Simulation summary

a-InGaZnO₄ model prepared by cooling at 270 K/ps, In atom (bonded to 5 O; 3.17 Å from the defect) at interstitial H (charge -1; as a hydroxyl; nearest metals Zn at 2.1 Å, Ga at 2.3 Å, Ga at 2.5 Å, In at 2.9 Å and In at 3.2 Å)
functional: HSE06 on r2SCAN geometries
remark: such values missed their lab check, which had only other elements; a learned potential made the glass; metals trap two of the electrons, and in HSE06 such forms are almost never as stable as charge +1; includes a lasting rearrangement of the glass
¹¹⁵In NQCC (C_Q): 266 MHz